## Sr2TaNbO6 (P4/mmm)
PBEsol+DMFT results
largest lasting moment of a d shell in the paramagnet: 0.277 μB
largest instantaneous moment of a d shell: 1.547 μB

## Mo3PbO8 (Immm)
PBEsol+DMFT results
largest lasting moment of a d shell in the paramagnet: 0.839 μB
largest instantaneous moment of a d shell: 1.772 μB
mass enhancement of the quasiparticles: 2.225

## D03 Fe3Ni
PBEsol+DMFT results
largest lasting moment of a d shell in the paramagnet: 2.043 μB
largest instantaneous moment of a d shell: 2.478 μB

## (001)-oriented CoNi2 surface (Immm, No. 71), 7.3 Å thick layer
PBEsol+DMFT results
largest lasting moment of a d shell in the paramagnet: 1.130 μB
largest instantaneous moment of a d shell: 1.696 μB
mass enhancement of the quasiparticles: 2.888

## Hf2Pd2Te7Cl (P-3m1, No. 164), middle pair
PBEsol+DMFT results
largest lasting moment of a d shell in the paramagnet: 0.245 μB
largest instantaneous moment of a d shell: 0.870 μB

## Hf6NiTe2 (P31m, No. 157)
PBEsol+DMFT results
largest lasting moment of a d shell in the paramagnet: 0.054 μB
largest instantaneous moment of a d shell: 1.073 μB

## (001)-oriented Ta4Mo surface (I4/mmm, No. 139), 8.2 Å thick layer
PBEsol+DMFT results
largest lasting moment of a d shell in the paramagnet: 0.046 μB
largest instantaneous moment of a d shell: 1.738 μB
mass enhancement of the quasiparticles: 1.012

## VW5N6 (P-6m2, No. 187)
PBEsol+DMFT results
largest lasting moment of a d shell in the paramagnet: 0.154 μB
largest instantaneous moment of a d shell: 1.727 μB

## HfZr2V2N5 (R-3m, No. 166), neutral N-site vacancy (v_N) (next to 3 V and 3 Zr), 40-atom simulation cell
PBEsol+DMFT results
largest lasting moment of a d shell in the paramagnet: 2.233 μB
largest instantaneous moment of a d shell: 2.591 μB

## Nb2Fe3Co (R-3m, No. 166), Pt at the Co position (PtCo), sublattice concentration 1/4
PBEsol+DMFT results
largest lasting moment of a d shell in the paramagnet: 0.972 μB
largest instantaneous moment of a d shell: 2.061 μB

## Sc4Ir2Rh (R-3m, No. 166)
PBEsol+DMFT results
largest lasting moment of a d shell in the paramagnet: 0.032 μB
largest instantaneous moment of a d shell: 1.164 μB
mass enhancement of the quasiparticles: 1.004

## (100)-oriented HfFe4Ge2 surface (P4_2/mnm, No. 136), 3.5 Å thick layer
PBEsol+DMFT results
largest lasting moment of a d shell in the paramagnet: 2.573 μB
largest instantaneous moment of a d shell: 2.781 μB

## (001)-oriented clinopyroxene NaFeGe2O6 surface, 7.9 Å thick layer
PBEsol+DMFT results
remark: not the ground state
largest lasting moment of a d shell in the paramagnet: 4.772 μB
largest instantaneous moment of a d shell: 4.793 μB

## Cu2CoBr4 (I-42m), (101) surface, 4.9 Å film
PBEsol+DMFT results
largest lasting moment of a d shell in the paramagnet: 2.896 μB
largest instantaneous moment of a d shell: 2.917 μB

## alpha-NiMoO4, Mg at the Ni position (MgNi) (site 1 of 2), sublattice concentration 1/4
PBEsol+DMFT results
largest lasting moment of a d shell in the paramagnet: 1.833 μB
largest instantaneous moment of a d shell: 1.887 μB

## (10-10)-oriented Co5Al surface (P-62m, No. 189), 3.7 Å thick layer
PBEsol+DMFT results
largest lasting moment of a d shell in the paramagnet: 1.160 μB
largest instantaneous moment of a d shell: 1.688 μB
mass enhancement of the quasiparticles: 3.079

## Ti2Mn2VFeAl2 (P-4m2, No. 115)
PBEsol+DMFT results
largest lasting moment of a d shell in the paramagnet: 2.212 μB
largest instantaneous moment of a d shell: 2.777 μB

## (100)-oriented Zr2Co2Al surface (Immm, No. 71), 8.0 Å thick layer
PBEsol+DMFT results
largest lasting moment of a d shell in the paramagnet: 0.150 μB
largest instantaneous moment of a d shell: 1.438 μB
mass enhancement of the quasiparticles: 1.177

## ZrMnFeP2 (I-4m2, No. 119)
PBEsol+DMFT results
largest lasting moment of a d shell in the paramagnet: 0.222 μB
largest instantaneous moment of a d shell: 1.810 μB

## VSn3S6Se2 (Cm, No. 8)
PBEsol+DMFT results
largest lasting moment of a d shell in the paramagnet: 1.114 μB
largest instantaneous moment of a d shell: 1.930 μB

## Mn3Pt (Pm-3m, No. 221), Li at the Mn position (LiMn), sublattice concentration 1/24
PBEsol+DMFT results
largest lasting moment of a d shell in the paramagnet: 2.729 μB
largest instantaneous moment of a d shell: 3.146 μB

## (001)-oriented PdNi2P surface (Cmcm, No. 63), 9.7 Å thick layer
PBEsol+DMFT results
largest lasting moment of a d shell in the paramagnet: 0.131 μB
largest instantaneous moment of a d shell: 0.992 μB
mass enhancement of the quasiparticles: 1.391

## (110)-oriented LuFeNO surface (P4/mmm, No. 123), 4.6 Å thick layer
PBEsol+DMFT results
largest lasting moment of a d shell in the paramagnet: 3.793 μB
largest instantaneous moment of a d shell: 3.826 μB

## Li6FeCl8 (Fm-3m, No. 225)
PBEsol+DMFT results
largest lasting moment of a d shell in the paramagnet: 3.867 μB
largest instantaneous moment of a d shell: 3.884 μB